DFT results

We ran DFT (PBEsol) on AgLiH2O2 in Pm and found that its avg. NN distance at the Ag site (14 neighbors) is 2.640 Å.